Simulation summary

## Ta4Si3Ge (space group Cmmm)
DFT (PBE) results
volume: 16 Å^3/atom